| crystal | symmetry | case | functional | remark | ionization potential [eV] |
|---|---|---|---|---|---|
| monoclinic W2SSe3 | C2/m, no. 12 | freestanding sheet, 1 layer | r2SCAN+D3(BJ) | doubtful | 5.3 |
| rhombohedral Al2AsSb | R3m, no. 160 | (11-20)-oriented surface, 14.6 Å film | HSE06 | - | 5.3 |
| Ga2AsSb | - | thin (11-20)-oriented layer, about 8 Å thick ({110} on the underlying cubic axes), with P for the outermost As | LDA | - | 5.0 |
| α-quartz germanium dioxide | P3_221, no. 154 | (0001)-oriented surface, 5.7 Å film | r2SCAN | - | 8.5 |
| chalcopyrite silver aluminum selenide | - | (110)-oriented surface, 10.7 Å film | r2SCAN | - | 6.0 |
| rhombohedral ZnTiSb2 | R3m, no. 160 | freestanding sheet, 2 layers | LDA | doubtful | 4.7 |
| orthorhombic HfGeO4 (hafnium germanate) | Cmmm, no. 65 | (010)-oriented surface, 13.4 Å film | PBE | - | 7.3 |
| tetragonal Sc3In2N5 | I4/mmm, no. 139 | (110)-oriented surface, 6.8 Å film | PBEsol | - | 4.2 |
| monoclinic SnGeO4 | P2_1/c, no. 14 | (010)-oriented surface, 7.0 Å film | PW91 | - | 8.1 |
| rhombohedral InGaSeTe | R3m, no. 160 | freestanding sheet, 1 layer | PBE+D3(BJ) | doubtful | 4.9 |
| trigonal Mg3SSeTe | P3m1, no. 156 | (11-20)-oriented surface, 6.4 Å film | PBE | - | 5.6 |
| Al5P4As | Imm2 | (100) surface, 7.8 Å film | HSE06@PBE | - | 6.1 |
| tetragonal Na5ClBr4 | I4/mmm, no. 139 | (100)-oriented surface, 8.4 Å film | PBE | - | 6.0 |
| MgZnTe2 | P3m1 | (11-20) surface, 11.0 Å film | HSE06@PBE | - | 6.0 |
| trigonal Ga3AlN4 | P3m1, no. 156 | (11-20)-oriented surface, 8.0 Å film | HSE06@PBE | - | 6.6 |
| rhombohedral In2Al3P2As3 | R3m, no. 160 | (11-20)-oriented surface, 8.2 Å film | PBE | - | 5.3 |